Computed values

compound  symmetry  method  result
Hf2SSe2Te  No. 156  r2SCAN+D3(BJ)  calculated band gap Eg 0.00 eV
Ta5VC6  C2/m  GGA-PBEsol  density of electronic states g(E) within roughly 0.4 eV on either side of the Fermi level 0.376 states/eV per atom